First-principles data

RhZr₆Sb₂ [P31m], neutral Rh_Sb defect, 27 atoms per supercell, pure elements as reference | r2SCAN meta-GGA | energy of formation 1.75 eV
Cr₂MnTeO₈ [Cmmm], neutral V_O defect (next to 2 Cr and 1 Te), 24 atoms per supercell, pure elements as reference | DFT (PBEsol) (remark: not the ground state) | energy of formation 3.14 eV
CsAlTe3 [P21/c], neutral Ar interstitial, 40-atom cell, from the pure elements | PET-OMat-S (machine-learned potential) | energy of formation 0.45 eV
Pd₃Hf [Pm-3m], neutral Pd_Hf defect, hafnium-rich, 32 atoms/cell | r2SCAN meta-GGA | energy of formation 3.52 eV